Calculated properties

Compound  System  Functional  E_vac − E_CBM [eV]
HfO2  slab model of the (010) surface, about 8 Å thick, with Ti for the outermost Hf  DFT-PBEsol  2.54